At the CCSD(T)//ωB97X-D3(BJ) level, the Mo(CO)3⁺ + Cl + 2e⁻ channel in electron ionization of gaseous MoCl(CO)3 (remark: not checked against measurements) shows a thermochemical threshold at 0 K of 11.67 eV. According to r²SCAN on r²SCAN+rVV10 geometries, one H2O molecule in a-HfAl<sub>2</sub>O<sub>5</sub> (site of lowest insertion energy in one supercell, nearest atom of the unperturbed glass 1.98 Å from its center, tightest contact H–O 1.50 Å) (remark: not checked against measurements; a learned potential made the glass; for the intact gas, which may also react with the glass) has an insertion energy (from the gas phase, negative when bound) of -0.77 eV.